Calculated properties

TASK on r²SCAN geometries run on Ti-doped ZnO (P63mc, 6.25% of Zn sites substituted, 2.6×10²¹ cm⁻³), periodic array of neutral dopants, undoped r2SCAN lattice, site symmetry m, no SOC (remark: not checked against measurements; another form is close in energy, and other methods may prefer it) finished: Ē(third-lowest majority-spin Ti d level, CB) − E_VBM = 4.88 eV, bottom of the third-lowest majority-spin Ti d level in the conduction band (above the valence band edge) = 4.39 eV, top of the third-lowest majority-spin Ti d level in the conduction band (above the valence band edge) = 5.55 eV, filling of the third-lowest majority-spin Ti d level in the conduction band = 0.0 %, share on Ti of the third-lowest majority-spin Ti d level in the conduction band = 67 %